Calculated properties

| Crystal | Symmetry | System | Method | Remark | Electron-wind parameter K = ρZ_wind for I ∥ jump vector, counted negative when the wind drives the atom along the electron flow [μΩ-cm] |
|---|---|---|---|---|---|
| Ti₅Si₃ | #193 | hop of a host Si atom into an adjacent Si vacancy, 3.88 Å jump with fractional vector 0, -0.39, 0.5 | PBEsol + a wind-force scattering model | the same calculation in r2SCAN missed its lab check; may be far off, as the crystal has few carriers; not relaxed in its magnetic state; the calculated sign isn't robust; its sign is often wrong in transition metals; the jump passes through an intermediate minimum | -179 |